compound & method & remark & nearest-neighbour distance to Al at the preferred adsorption site [Å] & height above the topmost atom of the clean surface at the most stable adsorption site [Å] & absolute Hirshfeld spin moment of the adatom at its most stable site [Bohr magnetons] \\
\hline
a single Co adatom on Al(111) with In in a quarter of its top layer & r2SCAN+rVV10 & the adatom is metastable, as it's lower once it enters or rearranges the surface; functionals disagree on its spin; the added element's arrangement is assumed & 2.34 & 0.33 & 1.49 \\